Calculated properties

compound	system	theory	remark	isotropic ¹⁷O hyperfine coupling [MHz]	principal ¹⁷O hyperfine value (smallest in size) [MHz]	principal ¹⁷O hyperfine value (middle in size) [MHz]	principal ¹⁷O hyperfine value (largest in size) [MHz]
amorphous phase of In-Ga-Zn-O with 1:3:6 cation stoichiometry	O atom (neighbours Zn at 1.90 Å (which has 3 O), Zn at 1.93 Å (3 O), Zn at 1.99 Å (4 O), Zn at 2.08 Å (4 O); H at 2.29 Å; 1.85 Å from the defect) at an O vacancy with one H 4.0 Å away (charge 0; as H on metal; the missing O was bonded to 1 Ga and 3 Zn; the metals nearest to the vacant site are Zn at 1.6 Å, Zn at 1.7 Å, Zn at 1.8 Å, Zn at 3.5 Å and Zn at 3.5 Å)	HSE06 on r2SCAN geometries	not checked against measurements; a learned potential made the glass; this form is never the stable one in HSE06	-43.6	-23.6	-23.9	-83.2